Formula & Symmetry & Method & Optical absorption edge at 1 μm⁻¹ (direct transitions only) [eV] & Calculated onset energy in excess of the band gap E$_g$ [eV] & Optical absorption edge at 10 μm⁻¹ (direct transitions only) [eV] & Direct optical absorption coefficient α at λ = 589 nm [per μm] & Limiting efficiency of a 0.5-micrometre-thick solar cell based on the direct absorption spectrum [%] \\
\hline
CeCmZr2O7 & Imma & r2SCAN+U shifted to the HSE06 gap & 3.36 & 0.42 & 6.15 & 0.00 & 1.8 \\
tetragonal C$_4$MnN$_6$ & P4$_2$/mnm & r2SCAN shifted to the HSE06 gap & 5.14 & 0.19 & 5.55 & 0.00 & 0.0 \\
Mg$_3$CaCs$_4$F$_{12}$ & R$\bar{3}$m & r2SCAN shifted to the HSE06 gap & 9.32 & 0.13 & 10.19 & 0.00 & 0.0 \\
CsGaVF6 & P312 & r2SCAN+U shifted to the HSE06 gap & 4.75 & 1.65 & 8.92 & 0.00 & 0.3 \\
BaMnFeF7 & C2/c & r2SCAN+U shifted to the HSE06 gap & 2.81 & 0.00 & 3.35 & 0.00 & 4.4 \\
wurtzite beryllium telluride & P6$_3$mc & r2SCAN shifted to the HSE06 gap & 4.14 & 1.22 & 4.44 & 0.00 & 0.0 \\
CsIO$_3$ (cesium iodate) & R3m & r2SCAN shifted to the HSE06 gap & 4.31 & 0.01 & 4.82 & 0.00 & 0.0 \\
Ba$_3$(AsO$_4$)$_2$ (barium arsenate) & R$\bar{3}$m & r2SCAN shifted to the HSE06 gap & 6.61 & 0.33 & 7.23 & 0.00 & 0.0 \\
BeZnS$_2$ & Cm & r2SCAN shifted to the HSE06 gap & 4.72 & 0.23 & 5.52 & 0.00 & 0.0 \\
NaAg2Be2F7 & R32 & r2SCAN shifted to the HSE06 gap & 4.94 & 0.68 & 6.23 & 0.00 & 0.0 \\
NaPuSn$_2$Br$_8$ & No. 2 & r2SCAN+rVV10 shifted to the HSE06 gap & 3.09 & 0.35 & 4.97 & 0.00 & 2.4 \\
GeVO$_4$ & Cmmm & r2SCAN+U shifted to the HSE06 gap & 3.00 & 0.03 & 3.06 & 0.00 & 4.2 \\
CdHg$_2$CaF$_8$ & I$\bar{4}$m2 & r2SCAN shifted to the HSE06 gap & 5.00 & 0.93 & 5.61 & 0.00 & 0.0 \\
Ra$_2$TeSe & R$\bar{3}$m & r2SCAN+rVV10 shifted to the HSE06 gap & 2.87 & 0.23 & 3.19 & 0.00 & 5.6 \\
Ga$_2$TlCsCl$_8$ & R$\bar{3}$ & r2SCAN+rVV10 shifted to the HSE06 gap & 5.48 & 0.09 & 5.86 & 0.00 & 0.0 \\
W$_2$YNaO$_8$ & I$\bar{4}$ & r2SCAN shifted to the HSE06 gap & 5.49 & 0.07 & 5.86 & 0.00 & 0.0 \\
TiZnY$_2$O$_6$ & R3 & r2SCAN shifted to the HSE06 gap & 5.27 & 0.14 & 5.32 & 0.00 & 0.0 \\
AcNiLiF$_6$ & P312 & r2SCAN+U shifted to the HSE06 gap & 6.67 & 0.12 & 8.37 & 0.00 & 0.0 \\
K3ScCr2S6 & C2/m & r2SCAN shifted to the HSE06 gap & 2.86 & 0.27 & 2.95 & 0.00 & 5.7 \\
CsCa(CO3)F & P-62m & r2SCAN shifted to the HSE06 gap & 7.59 & 1.21 & 8.24 & 0.00 & 0.0 \\
C$_{10}$H$_9$N$_3$O$_4$ & P$\bar{1}$ & r2SCAN+rVV10 shifted to the HSE06 gap & 3.14 & 0.02 & 3.14 & 0.00 & 3.1 \\
La$_2$RaBr$_8$ & C2/m & r2SCAN+rVV10 shifted to the HSE06 gap & 4.59 & 0.04 & 4.69 & 0.00 & 0.0 \\
NiLuKO$_3$ & Cmcm & r2SCAN+U shifted to the HSE06 gap & 3.46 & 0.04 & 4.03 & 0.00 & 1.4 \\
Al$_2$Mg$_2$S$_5$ & P$\bar{3}$m1 & r2SCAN+rVV10 shifted to the HSE06 gap & 3.92 & 0.98 & 4.99 & 0.00 & 0.7 \\